Task: estimate the HSE06 result for a regular As-As bond near the interface of Al2O3 on As-terminated GaAs(001) (1.5 Å into the GaAs from interface 2, the lower As-terminated (001) face of GaAs against Al2O3, total charge 0, reaction: As-As + H2O → As-OH + H-As) (remark: one path at one site in one model; the molecule starts bonded to another atom; may include a change elsewhere in the stack; not checked against measurements).
Answer: activation energy of the forward reaction 2.77 eV and ΔE_rxn 1.23 eV

Task: estimate the HSE06 result for a Ga dangling bond (backed by three N) near the interface of SiO2 on GaN(1-100) (0.7 Å into the GaN from interface 2, total charge +1, reaction: Ga-H + H on an anion → bare Ga + H2) (remark: one path at one site in one model; the reactants have a lower arrangement; not checked against measurements).
Answer: activation energy of the forward reaction 0.07 eV and ΔE_rxn -0.23 eV